Computed values

compound & space group & system & functional & remark & ionisation energy [eV] & lab value \\
\hline
O$_{5}$RbSr$_{2}$Ta (010) & Immm & 12.5 Å slab & HSE06 & - & 5.74 & - \\
O$_{6}$ScTaZr (100) & P4$_{2}$nm & 9.6 Å slab & TM & - & 7.64 & - \\
pyrite-type lead(IV) oxide (001) & - & 10.8 Å slab & LDA & - & 7.85 & - \\
O$_{4}$TiV (010) & P2$_{1}$/m & 3.7 Å slab & PBEsol & - & 4.81 & - \\
KNa$_{2}$P (100) & Pmmn & 4.9 Å slab & TASK & - & 1.89 & - \\
Ag2KPSe4 (100) & I-42m & 3.4 Å slab & r2SCAN & - & 5.50 & - \\
Na$_{2}$O$_{4}$PTl (100) & I$\bar{4}$2m & 5.6 Å slab & HSE06 & - & 6.36 & - \\
O$_{3}$TiTl$_{2}$ (100) & Pnma & 18.9 Å slab & r2SCAN & - & 5.14 & - \\
CoNaNi$_{2}$O$_{6}$ (010) & C2/m & 12.5 Å slab & r2SCAN & - & 6.00 & - \\
Hf2VSnS8 & P2/m & sheet, 1 layer & HSE06+D3(BJ) & - & 6.88 & - \\
NaPSe$_{3}$ (100) & P$\bar{1}$ & 11.8 Å slab & r2SCAN & - & 5.79 & - \\
AgBGeO4 & I-4 & (100) surface, 9.7 Å film & HSE06 & - & 6.18 & - \\
Br$_{4}$Cl$_{2}$HfIn$_{2}$ (001) & C2/m & 11.9 Å slab & PBEsol & - & 6.26 & - \\
LaO$_{6}$ScY$_{2}$ (010) & Cm & 3.7 Å slab & PBEsol & - & 4.62 & - \\
Ba2HgAsBi & Cmc21 & (100) surface, 9.5 Å film & HSE12 & - & 3.59 & - \\
CuSeTl & P4/nmm & free-standing 2D crystal, 1-layer & MS0 & - & 3.19 & - \\
CaMnRhP2 & I-4m2 & (100) surface, 3.9 Å film & MS-B86bl & - & 3.16 & - \\
Bi$_{3}$S$_{2}$SbTe$_{4}$ & Pm & free-standing 2D crystal, layer count 2 & HSE06+D3 & doubtful & 4.97 & - \\
AsGdOZn (100) & P4/nmm & 3.9 Å slab & HSE06 & - & 4.56 & - \\
Cu$_{2}$O$_{2}$Se$_{2}$Sr$_{2}$Zn (100) & I4/mmm & 4.0 Å slab & PBEsol & - & 3.05 & - \\
Fe$_{2}$O$_{7}$PV & - & (010) thin film, t$_{film}$ ≈ 8 Å, surface ∥ parent {11-20}_hex, S replacing the outermost O & PBEsol & - & 5.54 & - \\
BrI$_{2}$La & - & S substituting for Br ($\mathrm{S_{Br}}$) in a sheet, substitution level 1/8 & SCAN+rVV10 & - & 6.58 & - \\
In2O3 & C2/m & (001) surface, 13.2 Å film & PBEsol & - & 6.57 & In2O3 (Ia-3): ionisation energy 8.15 eV \\
KSbZn (11$\bar{2}$0) & P$\bar{6}$m2 & 4.5 Å slab & HSE06 & - & 3.55 & - \\
AlCl3 & R-3, rhombohedral & 2D form, 3-layer & rVV10 & - & 7.99 & - \\
AgInSe2 & R-3m & (11-20) surface, 3.9 Å film & HSE06 & - & 6.58 & - \\
ordered CdSe$_{0.4}$Te$_{0.6}$ (100) & Imm2 & 6.7 Å slab & r2SCAN & - & 5.64 & - \\
ordered MoS$_{0.6}$Se$_{1.4}$ & Cm & free-standing 2D crystal, layer count 2 & rVV10 & doubtful & 5.39 & - \\
ordered Si$_{0.5}$Sn$_{0.5}$ (001) & I2$_{1}$3 & 7.1 Å thick hydrogen-passivated film & LDA & - & 4.23 & - \\
orange mercury(II) iodide & I4$_{1}$/amd & free-standing 2D crystal, layer count 2 & HISS & - & 7.21 & - \\
At$_{3}$La & - & I substituting for At ($\mathrm{I_{At}}$) (2-fold site) in a sheet, substitution level 1/24 & PBEsol & - & 5.39 & - \\
ordered Cd$_{0.6}$Hg$_{0.4}$Te (100) & Imm2 & 4.6 Å slab & r2SCAN & - & 5.44 & - \\